Formula  Symmetry  Functional  ρλ product along the least favorable axis [×10⁻¹⁶ Ω m²]
tetragonal Ga₃Au₄ScSr₂  P4̄m2  r2SCAN meta-GGA  40.0
BaNiIrGe2  I-4m2  r2SCAN meta-GGA  30.3
hexagonal Sn₃Ni₂  P6₃/mmc  r2SCAN meta-GGA  23.6
tetragonal Ga₂Zn  I4/mmm  r2SCAN meta-GGA  5.84
orthorhombic ZnMg₂Y  Cmcm  r2SCAN meta-GGA  30.7
orthorhombic Zn₆AgNi₅  Cmmm  r2SCAN meta-GGA  13.9
orthorhombic Sn₂CoSr  Cmcm  r2SCAN meta-GGA  85.9
tetragonal In₆CdK  P4/mmm  r2SCAN meta-GGA  55.0